Calculated properties

Calculations on MnAu2Sn (Fm-3m) (-1.5% uniaxial strain along [111]) with PBEsol+SOC yield a net magnetic moment μ of 1.04 μ_B/atom.
Calculations on Mn2GeSe4 (I-42m) (-0.8% uniaxial strain along [001]) with LDA yield a net magnetic moment μ of 0.00 μ_B/atom.
Calculations on FePt3 (I4/mmm) (-1.5% biaxial strain in the (001) plane) with PBEsol yield a net magnetic moment μ of 0.93 μ_B/atom. When unstrained FePt3 (disordered fcc, Fm-3m) is measured, the saturation moment per atom is 1 μB (disordered by cold working, low temperature).
With r²SCAN+D3(BJ), we obtain for Cu2VSeO3 (Cm) a net magnetic moment μ of 0.14 μ_B/atom.